1. clean strained Si(001)-(2×1), ε∥ = −3.0%, reaction Te (adatom) + Si (top layer) → Te (top layer) + Si (adatom) (incorporation of an adatom), cell cross-section 2.22 nm² parallel to the surface: RPBE//r2SCAN+rVV10 (remark: not checked against measurements) incorporation energy ΔE (exothermic negative) 0.33 eV
2. clean InAs (110) facet, reaction Zn (adatom) + In (top layer) → Zn (top layer) + In (adatom) (incorporation of an adatom), cell cross-section 1.57 nm² parallel to the surface: r2SCAN+rVV10 (remark: not checked against measurements) incorporation energy ΔE (exothermic negative) -0.57 eV
3. clean GaSb (110) facet, reaction Al (adatom) + Ga (top layer) → Al (top layer) + Ga (adatom) (incorporation of an adatom), cell cross-section 1.58 nm² parallel to the surface: HSE06-D3(BJ)//r2SCAN+rVV10 (remark: not checked against measurements) incorporation energy ΔE (exothermic negative) -0.39 eV
4. clean InP (110) facet, reaction Mg (adatom) + In (top layer) → Mg (top layer) + In (adatom) (incorporation of an adatom), cell cross-section 1.47 nm² parallel to the surface: HSE06-D3(BJ)//r2SCAN+rVV10 (remark: not checked against measurements) incorporation energy ΔE (exothermic negative) -0.72 eV